Computed values

formula & system & functional & remark & relative energy (polar Pca2_1 film = 0) [meV per formula unit] \\
\hline
tetragonal HfO2 (P42/nmc) & epitaxially strained to the (011) plane of the polar phase at 0% biaxial strain, in its own lowest-energy orientation & HSE06 on r2SCAN+rVV10 geometries & the same calculation in r2SCAN+rVV10 missed its lab check & 79.5 \\
orthorhombic antipolar ZrO2 (space group No. 61, Pbca) containing barium on 3.12% of its cation sites and charge-balancing oxygen vacancies on 1.56% of its O sites & lattice-matched to the polar phase's (111) plane under -1% biaxial strain, own minimum-energy orientation, cation disorder from a single Zr31BaO63 SQS & LDA & not checked against measurements & -18.5 \\